Computed values

Compound	System	Theory	Remark	Harmonic frequency ω [cm-1]
α-cristobalite SiO2(101) with 4.9 single silanols per nm²	band of the Hf-O stretch of OH bonded to Hf (one mode per cell) at the reacting site before the step Hf-O-H* + Hf(NMe2)4 → Hf-O-Hf(NMe2)3* + HNMe2 (earlier: HfCl4 binds at O-H and loses Cl as HCl, then H2O replaces the grafted group's Cl with OH, releasing HCl (three times)), 1.6 nm² cell	PBEsol	such values missed their lab check in r2SCAN+rVV10; less sure, as it couples to atoms that were held	700